Computed values

YSeF (P21/m) | DFT-r2SCAN | √⟨u_a²⟩ of Y at 298 K 0.097 Å | rms displacement of Y along the b axis at 298 K 0.084 Å | u_rms of Y along c at 298 K 0.094 Å | √⟨u_a²⟩ of Se at 298 K 0.089 Å | rms displacement of Se along the b axis at 298 K 0.101 Å | u_rms of Se along c at 298 K 0.100 Å
manganese thiophosphate (MnPS3) (P-31m, #162) | r2SCAN+rVV10 | lattice vibrational free energy at 50 K 48 meV atom⁻¹ | lattice vibrational free energy at 100 K 45 meV atom⁻¹ | lattice vibrational free energy at 200 K 31 meV atom⁻¹ | lattice vibrational free energy at 298 K 8 meV atom⁻¹ | lattice vibrational free energy at 600 K -102 meV atom⁻¹ | lattice vibrational free energy at 1000 K -305 meV atom⁻¹
Cs3TaSe4 (Pnma, #62), for T = 300 K | r2SCAN+rVV10 | third-order force as a percentage of the second-order force for classical thermal displacements 22 | percentage of the inverse lifetime of heat-carrying phonons due to four-phonon collisions 25 | coherence contribution to lattice thermal conductivity in percent 57
GeSiS4 (I-4, #82), free carriers (electrons) | HSE06 + spin-orbit coupling | maximum PF/τ at 300 K 4.6 ×10¹⁰ W/(m K² s) | maximum PF/τ at 600 K 12 ×10¹⁰ W/(m K² s) | maximum PF/τ at 900 K 23 ×10¹⁰ W/(m K² s)
BaYCuSe3 (Cmcm) | r2SCAN+rVV10 | Ba phonon band center 84 cm^-1 | Y phonon band center 144 cm^-1 | Cu phonon band center 112 cm^-1 | Se phonon band center 141 cm^-1
K2SiP2 (Ibam, #72), free carriers (electrons) | r2SCAN + spin-orbit coupling | (S²σ/τ)_max at T = 600 K subject to abs(S) ≥ 100 μV/K 24 ×10¹⁰ W/(m K² s)
SrAu2Al5 (Immm) | PBEsol + spin-orbit coupling | resistivity at 300 K with current parallel to a 14 μΩ cm | resistivity ρb at T = 300 K 24 μΩ cm | ρc(300 K) 23 μΩ cm
disilver selenide (Ag2Se) (P2_12_12_1, #19), holes | r2SCAN + spin-orbit coupling (remark: The undoped crystal's own electrons and holes change the coefficient by 10 μV/K or more up to 10²⁰ per cm³ at 300 K, up to 10²⁰ at 600 K and up to 10²¹ at 900 K, and the second set's often at heavier doping and lower temperature too. Those values, of which some even have their sign reversed, hang on the overlap, and on giving electrons and holes the same relaxation time. r2SCAN can close a real gap. HSE06 gives these bands no gap) | absolute Seebeck coefficient S(T = 900 K) at doping level N = 1e+18 cm⁻³ -37 μV/K | absolute Seebeck coefficient S(T = 900 K) at doping level N = 1e+19 cm⁻³ -31 μV/K | absolute Seebeck coefficient S(T = 900 K) at doping level N = 1e+20 cm⁻³ 32 μV/K | absolute Seebeck coefficient S(T = 900 K) at doping level N = 1e+21 cm⁻³ 149 μV/K